{"compound": "TaSe2/PdS2 monolayer junction", "method": "r2SCAN+rVV10", "unrelaxed work of separation [J/m²]": 0.286, "spacing [Å]": 3.169, "work function of the contact [eV]": 5.602, "change of vacuum level on adding the sheet [eV]": -0.159}
{"compound": "interstitial bromine at the interface of Si0.5Ge0.5 grown on (001)-oriented germanium", "system": "1.55 x 10^14 cm^-2", "method": "DFT (r2SCAN)", "remark": "the alloy is an ordered stand-in", "energy relative to the main interface site (as an interstitial, in the interior of Ge) [eV]": 0.09, "energy relative to the main interface site (as an interstitial, in the interface) [eV]": 0.00, "energy relative to the main interface site (as an interstitial, in the interior of Si0.5Ge0.5) [eV]": 0.06}
{"compound": "In0.1875Al0.8125P/AlAs0.6875P0.3125 on AlAs0.25P0.75(001)", "method": "HSE06 with spin–orbit coupling", "electron barrier from the first layer into the second [eV]": -0.010, "hole barrier from the first layer into the second [eV]": -0.328, "computed first layer's gap [eV]": 2.208, "computed second layer's gap [eV]": 1.870}
{"compound": "In0.3125Al0.0625Ga0.625Sb/In0.75Ga0.25As0.5Sb0.5 on In0.5Al0.5Sb(001)", "method": "HSE06 with spin–orbit coupling", "remark": "a layer has next to no gap", "electron barrier from the first layer into the second [eV]": -0.437, "hole barrier from the first layer into the second [eV]": 0.184, "computed first layer's gap [eV]": 0.184, "computed second layer's gap [eV]": -0.070}
{"compound": "MgAl2O4(001)–Nb(110) interface", "method": "r2SCAN+rVV10", "spacing [Å]": 2.39}
{"compound": "Al3Hf/ZrO2", "method": "r2SCAN with HSE06 band edges", "remark": "a learned potential made the glass; doubtful", "hole barrier [eV]": 4.223}
{"compound": "junction between PbZr0.25Hf0.75O3 and Sr0.5Pb0.5SnO3, pseudomorphic on Sr0.5Pb0.5SnO3(001)", "method": "a dielectric-dependent hybrid with spin–orbit coupling", "hole barrier from the first layer into the second [eV]": 0.382, "computed first layer's gap [eV]": 3.474, "computed second layer's gap [eV]": 3.290}
{"compound": "ZrC(100)/α-In2Se3 monolayer (tetrahedral In down) junction", "method": "r2SCAN+rVV10 with HSE06 band edges", "remark": "this method failed a lab check: a barrier's change between two contacts, against spectra", "electron barrier [eV]": 0.178, "hole barrier [eV]": 1.359}